DFT results

Crystal & Symmetry & Case & Theory & Result \\
\hline
Sn$_{3}$Ni$_{3}$Sb & Cm, No. 8 & +1.5% biaxial strain parallel to (100) & PBE & longest Sn–neighbour distance in the first coordination sphere 3.034 Å; lattice strain perpendicular to the (100) planes -1.457 % \\
Sn$_{2}$MoS$_{6}$ & C2/m, No. 12 & -2.4% biaxial strain parallel to (001) & rev-vdW-DF2 & longest Sn–neighbour distance in the first coordination sphere 2.646 Å; lattice strain perpendicular to the (001) planes 1.224 % \\